Within r2SCAN+rVV10, C14H8Br2F2O2 (P21/c) is found to have a distance to the next valence band of 0.00 eV.
Within r2SCAN+rVV10, triclinic AlC₃NS₂Cl₅ (P1̄) is found to have a distance to the next valence band of 0.60 eV.